Computed values

Within TASK, H_i close to the Ge(111)–GeO2 boundary (d = 2.9 Å into Ge from interface 1, 1-fold Ge coordination for q = +1, 1-fold for q = -1) (remark: one site in one model; a metastable level in HSE06; its depth differs with its charge; the same calculation in HSE06 missed its lab check) is found to have a transition level above valence band of Ge (+1/-1) of 0.08 eV.
Within HSE, a Ge vacancy near the interface of HfO2 on Ge(001) (3.2 Å into the Ge from interface 1, the upper (001) face of Ge against HfO2, at a site bonded to 4 Ge) (remark: one site in one model; a metastable level; includes a wider rearrangement of the stack; not converged with the cell's size; this method missed its lab check) is found to have a transition level above valence band of Ge (0/-1) of 0.38 eV, a transition level below conduction band of Ge (0/-1) of 0.28 eV, a transition level above valence band of amorphous HfO2 (0/-1) of 2.23 eV and a transition level below conduction band of amorphous HfO2 (0/-1) of 3.32 eV.
a Ge vacancy near the SiO2/Ge(001) interface (0.8 Å into the Ge from interface 1, at a site bonded to 2 Ge + 2 O) was studied in HISS (remark: one site in one model; the defect moves or rebonds away from this site; includes a wider rearrangement of the stack; the carrier is trapped on other atoms nearby; not converged with the cell's size; the same calculation in HSE06 missed its lab check), where its transition level above valence band of Ge (-1/-3) equals 0.91 eV.